crystal	symmetry	system	method	remark	γ_surf [J m⁻²]
ZrTaN2	P4/mmm	(210) surface plane	r2SCAN+rVV10	-	2.11
ZrIn	P4/mmm	(101) surface plane	DFT (r2SCAN)	-	1.34
spinel MnFe2O4	Fd-3m	(311) surface plane	r2SCAN+U+rVV10	-	1.66
Cu2InSe3	Cc	(22-1) surface plane	r2SCAN+rVV10	-	0.64
SnGe3	P-4m2	(113) surface	DFT (r2SCAN)	-	0.88
Lu15AlO16Se8	Cm	(130) surface plane	DFT (r2SCAN)	-	0.86
Zn2In2O5	R3m	(01-18) surface plane	DFT (r2SCAN)	may be polar	0.98
TiS3	P2_1/m	(10-3) surface plane	r2SCAN+rVV10	-	0.33
Lu2MgNi9	R3m	(01-15) surface plane	DFT (r2SCAN)	-	2.07
YPd3Ga2	P6/mmm	(21-32) surface plane	DFT (r2SCAN)	-	1.29
Ta4NiAl	P4/nbm	(102) surface, no spin	DFT (r2SCAN)	-	2.86
BiRhTe	P2_13	(210) surface plane	DFT (r2SCAN)	-	0.97
Sr2PdTl3	Cm	(001) surface plane	DFT (r2SCAN)	-	0.55
Th5Pb3	P63/mcm	(10-10) surface	DFT (r2SCAN)	-	1.14
cotunnite HfO2	Pnma	(101) surface	DFT (r2SCAN)	-	1.42
TlCu15Zn8Ge8S32	P-4	(101) surface	DFT (r2SCAN)	-	0.44
Sr2Zn3As2O2	I4/mmm	(105) surface	DFT (r2SCAN)	may be polar	0.88
Ti3Cu2O	P4_132	(210) surface plane	DFT-PBEsol	-	2.25
Pt5Ge	C2/m	(023) surface plane	DFT (r2SCAN)	-	1.44
Sc2NiSi3	Pmmn	(110) surface, no spin	DFT (r2SCAN)	-	1.50
CaTi2F10	C2/m	(10-1) surface	DFT (r2SCAN)	-	0.21
Ca4Al6O12S	I-43m	(111) surface	DFT (r2SCAN)	may be polar	1.51
Cs2KAuGe4	Pmmn	(120) surface plane	DFT (r2SCAN)	perhaps lowered by a distortion	0.24
ordered ErGa0.5Al1.5	R-3m	(21-31) surface plane	DFT (r2SCAN)	-	1.46
Lu2IrIn	Fm-3m	(210) surface plane	DFT (r2SCAN)	-	1.11
Hf3Co2Au3	P4/mmm	(001) surface plane	DFT (r2SCAN)	-	1.07
Sc2ZrCo	Pnma	(110) surface plane, NM calculation	DFT (r2SCAN)	-	1.64
BaZn3Sn	I4mm	(103) surface plane	DFT (r2SCAN)	-	0.64
PdZn3	I4/mmm	(112) surface	DFT (r2SCAN)	-	1.14
Ga16RhSn7O32	Cm	(001) surface	DFT (r2SCAN)	may be polar	0.79
Ti4CuN2	Cmcm	(023) surface plane	DFT (r2SCAN)	-	2.22
FeCoSi2	P2_1	(100) surface plane	DFT (r2SCAN)	-	2.22